First-principles data

[r²SCAN+rVV10] amorphous Si₃N₄ substrate covered with NH₂ at 4.3 per nm² and NH at 4.3 per nm², etch step (*N)SiF3 + HF(g) → *NH + SiF4(g) (HF breaking the last Si-N back bond; once the site has reacted with 2 HF), at the Si that starts bonded to F at 1.57, F at 1.58, F at 1.59 and N at 1.68 Å, whose 1.68 Å bond breaks, 1.16 nm² cell (remark: its edge-sharing tetrahedra may be unusually reactive; one patch of a glass that a learned potential made; one site of one small amorphous model; the reference surface relaxed to a lower form; the surface is metastable, as it has a lower form): zero-point correction to the reaction energy (from the separated reactants to the separated products) = 0.09 eV